PBEsol on HSE06 geometries gives a titanium dopant on a zirconium site neighboring an interstitial fluorine atom in monoclinic zirconium dioxide (charge -2, spin 1/2, about C1 symmetry, nucleus: Zr with 7 O at 2.08 to 2.25 Å, 3.39 Å from the atom with the most spin) (remark: not checked against measurements) a quadrupole coupling eQVzz/h of ⁹¹Zr of -23.6 MHz.